Computed values

* BiScSe3 (P21/m, No. 11): DFT-r2SCAN E_form -1.17 eV per atom
* Ge2Na4Se5 (P-1, No. 2): r2SCAN+rVV10 calculated density 3.88 g/cm³, formation energy ΔEcp relative to the most competing phases -33 meV atom⁻¹, cohesive energy of the solid 3.33 eV per atom [observed: Ge2Na4Se5 (monoclinic): density 3.77 g/cm³ (X-ray density)]
* AsCuHf2 (P21/m, No. 11): r2SCAN+rVV10 incompressibility 158 GPa
* AgN2P (I-42d, No. 122): DFT-r2SCAN theoretical energy band gap 2.36 eV
* Ag2HgS3SeSi (Cm, No. 8): DFT-r2SCAN calculated density 5.56 g/cm³, formation energy ΔEcp relative to the most competing phases 29 meV atom⁻¹, cohesive energy of the solid 3.17 eV per atom
* NaCl-type tantalum monosulfide: DFT-r2SCAN V/N 15.7 A^3/atom
* Ga2Mg4Y (P42/mnm, No. 136): DFT-r2SCAN E_form -0.28 eV per atom
* BHO4Zn2 (P21, No. 4): r2SCAN+rVV10 G 22 GPa, Young's modulus (Y) 55 GPa